DFT results

Crystal; System; Method; Remark; Result
HfSSe (S-Hf-Se from the bottom) on HfSe2 bilayer midway between AbC AbC and AbC BcA stacking; site order bottom to top, uppercase = anion, coherently strained layers; optB86b-vdW; "not checked against measurements; sensitive to the choice of valence shells"; "energy relative to AbC AbC stacking 27.31 meV per unit cell; interlayer spacing between the facing atomic planes 3.157 Å"
PtSe2 under PtSSe (S-Pt-Se from the bottom), AbC CaB-stacked bilayer; site order bottom to top, uppercase = anion, coherently strained layers; DFT-LDA; not checked against measurements; "energy relative to AbC AbC stacking 205.19 meV per unit cell; interlayer spacing between the facing atomic planes 3.562 Å; electrostatic potential step (vacuum above minus below) 549.7 mV"
parallel two-layer stack with ZrSe2 (AbC) below and MgBr2 (BcA) above; site order bottom to top, uppercase = anion, coherently strained layers; DFT-LDA; not checked against measurements; "energy relative to AbC AbC stacking 15.99 meV per unit cell; interlayer spacing between the facing atomic planes 3.131 Å; electrostatic potential step (vacuum above minus below) 91.9 mV; interlayer shear mode of rigid layers 11.8 cm-1; interlayer breathing mode of rigid layers 31.5 cm-1"
SnSSe (Se-Sn-S from the bottom) on PtSe2 bilayer with the PtSe2 layer on AbC and the SnSSe layer on BcA sites; site order bottom to top, uppercase = anion, coherently strained layers; HSE06-D3(BJ) on r2SCAN+rVV10 geometries; "not checked against measurements; sensitive to the layer spacing, which this method didn't relax"; energy relative to AbC AbC stacking -3.79 meV per unit cell
ZrSSe (S-Zr-Se from the bottom) on ZrSe2 bilayer with the ZrSe2 layer on AbC and the ZrSSe layer on BcA sites; site order bottom to top, uppercase = anion, coherently strained layers; HSE06-D3(BJ) on r2SCAN+rVV10 geometries; "not checked against measurements; sensitive to the layer spacing, which this method didn't relax"; energy relative to AbC AbC stacking 37.41 meV per unit cell